Crystal & Symmetry & Case & Theory & Cell volume per atom [A^3/atom] \\
\hline
TaCo2Al & Fm-3m & -2.25% uniaxial strain along [110] & mBEEF & 12.6 \\